Calculated properties

Li<sub>4</sub>Ba<sub>2</sub>AsP<sub>3</sub> (Amm2); LDA; alloy formation enthalpy from the I4/mmm parent compounds Li<sub>2</sub>BaAs<sub>2</sub> and Li<sub>2</sub>BaP<sub>2</sub>: 5.013 meV/atom